DFT results

harmonic transition-state theory on r2SCAN+rVV10//rev-vdW-DF2 run on decomposition of surface-bound N2H4 to surface-bound NH2NH and H on Mo(110) with 7.1 coadsorbed NH per nm², 1.12 nm² cell (remark: the same calculation in rev-vdW-DF2 missed its lab check on clean surfaces' barriers; the layer rearranges into a lower form than its reference; the layer has a lower arrangement that the search missed; the layer rearranges into a higher form than its reference, and a lower one may exist; the search may have missed a lower arrangement of the layer) finished: log10(k_rev/s⁻¹) at 300 °C, per site at unit coverages = -2.8